{"formula": "BaCeCuS2Te", "sg": "No. 63", "xc": "r²SCAN+rVV10", "electron density of states mass [m_e]": 1.0, "effective density of conduction states at 300 K [per cm³]": 2.5e+19, "distance to the next conduction band of its spin [eV]": 0.25, "hole density of states mass [m_e]": 32, "effective density of valence states at 300 K [per cm³]": 4.6e+21, "distance to the next valence band of its spin [eV]": 0.00}
{"formula": "Cs3AcNb2O8", "sg": "P-3m1", "xc": "r²SCAN shifted to the HSE06 gap", "onset of direct absorption at 1 per μm [eV]": 6.06, "computed onset above band gap [eV]": 0.07, "onset of direct absorption at 10 per μm [eV]": 6.42, "direct absorption at 589 nm [per μm]": 0.00, "efficiency of an ideal solar cell 0.5 μm thick by direct absorption [%]": 0.0}
{"formula": "As4Fe2Pd2Zr3", "sg": "No. 6", "xc": "DFT (r2SCAN)", "elastic constant (C44) [GPa]": 62.3, "elastic constant (C55) [GPa]": 54.9, "elastic constant (C66) [GPa]": 81.0, "elastic constant (C15) [GPa]": -3.3, "elastic constant (C25) [GPa]": -3.2, "elastic constant (C35) [GPa]": -10.1}
{"formula": "AuLa3O6", "sg": "No. 10", "xc": "DFT (r2SCAN)", "distance to the next valence band [eV]": 0.14}
{"formula": "K4Mo2O6S2·3H2O", "sg": "No. 15", "xc": "r²SCAN + spin-orbit coupling", "valence spin splitting [meV]": 0.00, "valence spin splitting coefficient α [eV Å]": 0.00, "conduction spin splitting [meV]": 0.00, "conduction spin splitting coefficient α [eV Å]": 0.00}
{"formula": "Ba3Ga2Si3", "sg": "No. 63", "xc": "DFT (r2SCAN)", "interband ε2 (3 eV)": 18, "interband ε2 (5 eV)": 6.4}
{"formula": "Mo2Se2Te4W", "sg": "No. 156", "xc": "r²SCAN + spin-orbit coupling", "valence spin splitting [meV]": 8, "conduction spin splitting [meV]": 19}
{"formula": "Ni3Fe(PO4)4", "sg": "Pm", "xc": "r²SCAN+U", "nearest neighbours (P–O) [Å]": 1.51, "nearest neighbours (Ni–O) [Å]": 1.88, "nearest neighbours (Fe–O) [Å]": 1.92}
{"formula": "Gd3NOS2", "sg": "No. 12", "xc": "DFT (r2SCAN)", "nearest neighbours (Gd–N) [Å]": 2.17, "nearest neighbours (Gd–O) [Å]": 2.28, "nearest neighbours (Gd–S) [Å]": 2.78}
{"formula": "AgIn4Ir", "sg": "No. 140", "xc": "DFT (r2SCAN)", "interband ε2 (0.5 eV)": 103, "interband ε2 (0.75 eV)": 58, "interband ε2 (1 eV)": 39, "interband ε2 (1.25 eV)": 27, "interband ε2 (1.5 eV)": 18, "interband ε2 (2 eV)": 12}
{"formula": "Cu2Ga2LaPd", "sg": "No. 65", "xc": "DFT (r2SCAN)", "states at the Fermi level per eV per atom of its element (La 5d)": 1.17, "states at the Fermi level per eV per atom of its element (La 4f)": 0.080, "states at the Fermi level per eV per atom of its element (Pd 4d)": 0.27, "states at the Fermi level per eV per atom of its element (Cu 3d)": 0.13, "states at the Fermi level per eV per atom of its element (Ga 4s)": 0.059, "states at the Fermi level per eV per atom of its element (Ga 4p)": 0.38}
{"formula": "Tl3BiSn2Te6", "sg": "C2/m", "xc": "r²SCAN+rVV10", "states at the Fermi level per eV per atom of its element (Tl 6s)": 0.14, "states at the Fermi level per eV per atom of its element (Tl 6p)": 0.17, "states at the Fermi level per eV per atom of its element (Bi 6s)": 0.017, "states at the Fermi level per eV per atom of its element (Bi 6p)": 0.10, "states at the Fermi level per eV per atom of its element (Sn 5s)": 0.53, "states at the Fermi level per eV per atom of its element (Sn 5p)": 0.074}
{"formula": "ZrMo2Fe9", "sg": "R-3m", "xc": "DFT (r2SCAN)", "site moments (Zr) [μB]": -0.49, "site moments (Mo) [μB]": -0.13}
{"formula": "Co2WGa", "sg": "P4/mmm", "xc": "DFT (r2SCAN)", "states at Fermi level with spin-orbit coupling [per eV per atom]": 0.32}
{"formula": "AuBaGeTe3", "sg": "No. 11", "xc": "r²SCAN+rVV10", "states at the Fermi level [per eV per atom]": 0.55}
{"formula": "BaMg7Ag5", "sg": "Imm2", "xc": "DFT (r2SCAN)", "plasma frequency [eV]": 4.37, "rms Fermi velocity [×10⁵ m/s]": 5.88, "resistivity times mean free path [×10⁻¹⁶ Ω m²]": 16.8, "lowest plasma frequency [eV]": 4.28, "highest plasma frequency [eV]": 4.46, "resistivity times mean free path along best axis [×10⁻¹⁶ Ω m²]": 15.9}